DFT results

## VSeTe in P-3m1, ordering with P-3m1 symmetry, 10% of pairs unlike
DFT (LDA) results
magnetic moment: 0.20 μB/atom

## ZnMgGe2O6 in R3, +2.4% [11-20] uniaxial strain, lateral dimensions fixed
rigid-ion Morse (force field) results
energy relative to the unstrained cell: 6.563 meV/atom
uniaxial stress, positive in tension: 8.612 GPa